a near-interfacial H_i defect in a heterostructure of a-Al2O3 on bixbyite In2O3(001) (distance to interface 2 = 4.9 Å, in a-Al2O3, CN(O) = 1 at q = +1, CN(Al) = 2 at q = -1) was studied in HISS (remark: one site in one model; one charge is only metastable; its depth differs with its charge; the same calculation in HSE06 missed its lab check), where its position of the +1/-1 defect level above the bixbyite In2O3 valence band maximum equals 4.60 eV.